{"compound": "W3MoSi2", "space_group": "Fmm2", "system": "+1% uniaxial deformation along [100]", "method": "DFT-PBEsol", "density of states within about 0.2 eV of the Fermi level [states/eV per atom]": 0.629, "energy relative to the unstrained cell [meV/atom]": 1.480, "uniaxial stress, positive in tension [GPa]": 3.242}
{"compound": "Cd6BeS3Te4", "space_group": "R3m", "system": "at 2 GPa", "method": "hybrid DFT (HSE06)", "calculated band gap [eV]": 0.99}